Ti2Ni [Fd-3m, no. 227], In_Ti center (6-fold site), site fraction 1/16 | DFT-r2SCAN | density of states within about 0.4 eV of the Fermi level: 1.156 states/eV per atom
NdP [Fm-3m], (001) surface, 8.7 Å film | DFT-PBEsol (remark: doubtful: the run may have ended in a false, metastable or unconverged electronic or spin state) | surface energy: 0.86 J/m²